Computed values

PET-OMAD-S (machine-learned potential) run on BiSe3 (R3m) finished: formation energy = 0.1 eV atom⁻¹
GGA-PBEsol run on orthorhombic Nb2O9Pb3Zr (No. 65) finished: formation energy = -2.2 eV atom⁻¹
optB88-vdW run on YScNi2Ga10 (Pmmm) finished: formation energy = -0.4 eV atom⁻¹
r²SCAN run on SnPbSSe (R3m) finished: formation energy = -0.5 eV atom⁻¹
rev-vdW-DF2 run on trigonal Bi2GeIn2Te7 (No. 164) finished: formation energy = -0.2 eV atom⁻¹
GGA-PBE run on Sb2TiFeO6 (Pmm2) (remark: not the ground state) finished: formation energy = -1.7 eV atom⁻¹
GGA-PBE run on monoclinic ordered Hf0.5Zr0.5SnO4 (No. 6) (remark: doubtful: it includes the strain energy of another functional's geometry) finished: formation energy = -2.4 eV atom⁻¹
r²SCAN run on hexagonal Li2MgSn (No. 194) finished: formation energy = -0.4 eV atom⁻¹